Computed values

tetragonal BiAu2Ho5 in I4/mcm; r2SCAN; reflectance at a wavelength of 450 nm: 39 %; reflectance at a wavelength of 550 nm: 45 %; reflectance at a wavelength of 633 nm: 51 %; reflectance at a wavelength of 650 nm: 52 %
monoclinic AuCuSr3 in C2/m; r2SCAN; reflectance at a wavelength of 450 nm: 55 %; reflectance at a wavelength of 550 nm: 63 %; reflectance at a wavelength of 633 nm: 66 %; reflectance at a wavelength of 650 nm: 67 %